DFT results

Calculations on a tantalum–lanthanum defect pair (Ta(Zr)–La(Zr)) in monoclinic zirconium dioxide in P2₁/c with r2SCAN yield a minimum energy found with respect to the nearest pair for charge 0 and defect–defect distance 4.56 Å of 0.18 eV.

With DD-RSH-CAM, we obtain for lanthanum incorporated on the barium sublattice in triclinic Ba₃SrSb₂O₉ in P1̄ (2i position, fractional coordinates 0.01, 1.0, 0.25) a (+/-) thermodynamic transition level above the valence band edge of 5.37 eV and a (+/-) thermodynamic transition level below the conduction band edge of 1.47 eV.

With r2SCAN, we obtain for the (011) surface of Ba3Al2Sn2 in Immm (ending in Ba over Sn) an E_vac − EF of 2.33 eV.

Calculations on lithium incorporated on the magnesium sublattice in tetragonal Mg₂CdZnO₄ in I4̄2m with r2SCAN with HSE06 band edges (remark: further charges may be stable) yield a (0/-) thermodynamic transition level above the valence band edge of 1.06 eV and a (0/-) thermodynamic transition level below the conduction band edge of 1.93 eV.